DFT results

compound	symmetry	method	result
YPt$_2$Zn$_4$	P4$_2$/mnm	r²SCAN	width of hyperbolic range 0.00 eV; mean interband ε2 from 800 to 2500 nm 37
Cs$_3$Mo$_4$O$_4$(PO$_4$)$_3$	P1	r2SCAN+U	magnetisation 0.091 T